[optB86b-vdW] 5-layer stack of GaS in AbbA BccB AbbA BccB AbbA stacking, stacking sequence read from the bottom up, capital letters denote anions (remark: not checked against measurements): vertical distance between the adjacent surface atomic planes of layers 1 and 2, counted from the bottom = 3.124 Å, vertical distance between the adjacent surface atomic planes of layers 2 and 3, counted from the bottom = 3.121 Å, vertical distance between the adjacent surface atomic planes of layers 3 and 4, counted from the bottom = 3.121 Å, vertical distance between the adjacent surface atomic planes of layers 4 and 5, counted from the bottom = 3.124 Å
[rev-vdW-DF2] a 4-layer stack of BN in Ab Ba Ac Ca stacking, sites lettered from the bottom, anions in capitals (remark: not checked against measurements): vertical distance between the adjacent surface atomic planes of layers 1 and 2, counted from the bottom = 3.284 Å, vertical distance between the adjacent surface atomic planes of layers 2 and 3, counted from the bottom = 3.260 Å, vertical distance between the adjacent surface atomic planes of layers 3 and 4, counted from the bottom = 3.289 Å
[LDA] 5-layer stack of InSe in AbbA CaaC AbbA CaaC AbbA stacking, stacking sequence read from the bottom up, capital letters denote anions (remark: not checked against measurements): vertical distance between the adjacent surface atomic planes of layers 1 and 2, counted from the bottom = 2.871 Å, vertical distance between the adjacent surface atomic planes of layers 2 and 3, counted from the bottom = 2.872 Å, vertical distance between the adjacent surface atomic planes of layers 3 and 4, counted from the bottom = 2.872 Å, vertical distance between the adjacent surface atomic planes of layers 4 and 5, counted from the bottom = 2.871 Å
[rev-vdW-DF2] three-layer MoSe₂/WSe₂/WSe₂ vdW heterostack with MoSe₂ at the bottom and stacking order AbA-CaC-AcA, stacking listed bottom to top, anions in uppercase, layers strained to a common in-plane lattice constant (remark: not checked against measurements): vertical distance between the adjacent surface atomic planes of layers 1 and 2, counted from the bottom = 3.165 Å, vertical distance between the adjacent surface atomic planes of layers 2 and 3, counted from the bottom = 3.175 Å
[r²SCAN+rVV10] 4-layer MoSe₂ with mixed 3R/2H stacking (AbA BcB CbC AcA), stacking sequence read from the bottom up, capital letters denote anions: vertical distance between the adjacent surface atomic planes of layers 1 and 2, counted from the bottom = 3.251 Å, vertical distance between the adjacent surface atomic planes of layers 2 and 3, counted from the bottom = 3.247 Å, vertical distance between the adjacent surface atomic planes of layers 3 and 4, counted from the bottom = 3.251 Å
[r²SCAN+rVV10] van der Waals stack of 5 WS₂ monolayers arranged as AbA BaB AbA BaB AbA, stacking sequence read from the bottom up, capital letters denote anions: vertical distance between the adjacent surface atomic planes of layers 1 and 2, counted from the bottom = 3.132 Å, vertical distance between the adjacent surface atomic planes of layers 2 and 3, counted from the bottom = 3.124 Å, vertical distance between the adjacent surface atomic planes of layers 3 and 4, counted from the bottom = 3.124 Å, vertical distance between the adjacent surface atomic planes of layers 4 and 5, counted from the bottom = 3.132 Å
[rev-vdW-DF2] 4-layer stack of H-MoTe2 in AbA BcB AbA BaB stacking, stacking sequence read from the bottom up, capital letters denote anions (remark: not checked against measurements): vertical distance between the adjacent surface atomic planes of layers 1 and 2, counted from the bottom = 3.442 Å, vertical distance between the adjacent surface atomic planes of layers 2 and 3, counted from the bottom = 3.447 Å, vertical distance between the adjacent surface atomic planes of layers 3 and 4, counted from the bottom = 3.404 Å
[LDA] 3 ML film of MoS₂ with layer sequence (AbA)(BcB)(CaC), stacking sequence read from the bottom up, capital letters denote anions (remark: not checked against measurements): vertical distance between the adjacent surface atomic planes of layers 1 and 2, counted from the bottom = 2.890 Å, vertical distance between the adjacent surface atomic planes of layers 2 and 3, counted from the bottom = 2.891 Å
[LDA] 5-layer stack of WSe2 in AbA BcB CaC AcA CaC stacking, stacking sequence read from the bottom up, capital letters denote anions (remark: not checked against measurements): vertical distance between the adjacent surface atomic planes of layers 1 and 2, counted from the bottom = 3.081 Å, vertical distance between the adjacent surface atomic planes of layers 2 and 3, counted from the bottom = 3.088 Å, vertical distance between the adjacent surface atomic planes of layers 3 and 4, counted from the bottom = 3.072 Å, vertical distance between the adjacent surface atomic planes of layers 4 and 5, counted from the bottom = 3.066 Å
[optB86b-vdW] 5-layer stack of GaSe in AbbA BccB AbbA BccB AbbA stacking, stacking sequence read from the bottom up, capital letters denote anions (remark: not checked against measurements): vertical distance between the adjacent surface atomic planes of layers 1 and 2, counted from the bottom = 3.216 Å, vertical distance between the adjacent surface atomic planes of layers 2 and 3, counted from the bottom = 3.210 Å, vertical distance between the adjacent surface atomic planes of layers 3 and 4, counted from the bottom = 3.210 Å, vertical distance between the adjacent surface atomic planes of layers 4 and 5, counted from the bottom = 3.216 Å
[rev-vdW-DF2] stack of α-In2Se3 (fourfold side down), α-In2Se3 (fourfold side down) and α-In2Se3 (fourfold side up) (bottom to top) in AbBcA CbBaC AcBbA stacking, stacking sequence read from the bottom up, capital letters denote anions (remark: not checked against measurements; rough, as the gap is nearly or fully closed): vertical distance between the adjacent surface atomic planes of layers 1 and 2, counted from the bottom = 2.970 Å, vertical distance between the adjacent surface atomic planes of layers 2 and 3, counted from the bottom = 3.004 Å
[r²SCAN+rVV10] a stack of MoS2, WS2 and WS2 (bottom to top) in AbA CaC BcB stacking, sites lettered from the bottom, anions in capitals, strained to a common lattice (remark: not checked against measurements): vertical distance between the adjacent surface atomic planes of layers 1 and 2, counted from the bottom = 3.113 Å, vertical distance between the adjacent surface atomic planes of layers 2 and 3, counted from the bottom = 3.132 Å
[optB86b-vdW] stack of α-In2Se3-type In2S3 (fourfold side up), α-In2Se3-type In2S3 (fourfold side down) and α-In2Se3-type In2S3 (fourfold side down) (bottom to top) in AcBbA BcCaB CaAbC stacking, stacking sequence read from the bottom up, capital letters denote anions (remark: not checked against measurements; rough, as the gap is nearly or fully closed): vertical distance between the adjacent surface atomic planes of layers 1 and 2, counted from the bottom = 2.954 Å, vertical distance between the adjacent surface atomic planes of layers 2 and 3, counted from the bottom = 2.878 Å